{"formula": "YZrN2", "sg": "R-3m", "xc": "MACE-MPA-0 (machine-learned potential)", "lowest optical phonon frequency at Γ (imaginary shown as negative) [cm⁻¹]": 130.8}
{"formula": "NiPtAu2", "sg": "P2/m", "xc": "r2SCAN+rVV10", "volume [Å3/atom]": 15.3}
{"formula": "Y2Br4ICl", "sg": "Cm", "xc": "rVV10", "hole effective mass (harmonic mean over directions) [m₀]": 1.294, "Hill shear modulus [GPa]": 6.54, "Hill-averaged Young's modulus [GPa]": 16.99, "Poisson's ratio (Voigt–Reuss–Hill average)": 0.299}
{"formula": "Sr2AsBr", "sg": "R-3m", "case": "+3.6% equibiaxial strain in (0001)", "xc": "mBEEF", "E_strained − E_unstrained [meV/atom]": 16.66, "average in-plane normal stress (+ tensile, − compressive) [GPa]": 2.217}
{"formula": "YSc3In2N6", "sg": "P3m1", "case": "+3% equibiaxial strain in (10-10)", "xc": "hybrid DFT (HSE06)", "computed VBM–CBM gap [eV]": 1.39}
{"formula": "Ti2AgAl3", "sg": "P3m1", "xc": "hybrid DFT (HSE06)", "computed VBM–CBM gap [eV]": 0.00}
{"formula": "Ca3InO", "sg": "Pm-3m", "xc": "DFT-PBEsol", "remark": "without LO-TO splitting", "highest optical phonon frequency at Γ [cm⁻¹]": 271}
{"formula": "CaLaCuGa", "sg": "F-43m", "xc": "DFT (r2SCAN)", "lowest optical phonon frequency at Γ (imaginary shown as negative) [cm⁻¹]": 66.92}
{"formula": "Ag2LiAsTe2Se2", "sg": "C2", "xc": "DFT (r2SCAN)", "largest normal-mode wavenumber at the simulation cell's Brillouin-zone center [cm⁻¹]": 386.5, "E_mix (ref. Ag2LiAsSe4 and Ag2LiAsTe4, both I-4) [meV/atom]": 8.700}
{"formula": "ordered Sn0.5Si0.5C", "sg": "Cm", "xc": "DFT-PBEsol", "density ρ [g cm⁻³]": 5.362, "⟨dNN⟩ [Å]": 1.814, "a-axis lattice constant [Å]": 5.897, "b [Å]": 9.784, "c lattice constant [Å]": 5.940, "∠(a, c) of the conventional cell [degrees]": 112.2}
{"formula": "CdHgZn4S6", "sg": "P3m1", "xc": "DFT (r2SCAN)", "electron effective mass [m₀]": 0.18}
{"formula": "RuPt", "sg": "P4/mmm", "xc": "AM05", "DOS near EF (about ±0.2 eV) [states/eV per atom]": 1.360, "average Fermi velocity [10⁵ m/s]": 4.963}
{"formula": "HfTaMo2C4", "sg": "Cmmm", "xc": "r2SCAN+SOC", "volume [Å3/atom]": 11.0}
{"formula": "Pt2AgAu5", "sg": "I4/mmm", "xc": "EAM (force field)", "volume [Å3/atom]": 16.3}
{"formula": "BaNiZnBr6", "sg": "P312", "xc": "DFT (r2SCAN)", "net spin moment [μB per atom]": 0.22}
{"formula": "ordered YSb0.2P0.8", "sg": "Immm", "xc": "DFT (r2SCAN)", "a-axis lattice constant [Å]": 4.070, "b [Å]": 5.818, "c lattice constant [Å]": 20.52, "density ρ [g cm⁻³]": 4.716, "⟨dNN⟩ [Å]": 2.843, "minimum first-shell distance around P [Å]": 2.803}